DFT results

Compound	Case	Method	Nearest-neighbor Sc-Ru distance (shortest) [Å]	Shortest scandium-scandium distance [Å]	QTAIM (Bader) atomic charge of the Sc solute [e]	Segregation-induced normal expansion of the grain boundary, relative to the undecorated boundary [Å]
Sc at the symmetric (10-11)[1-210] tilt GB in Ru (hcp)	solute in place of Ru, solute density per area 7.6 nm⁻²	r2SCAN	2.57	2.70	1.45	0.26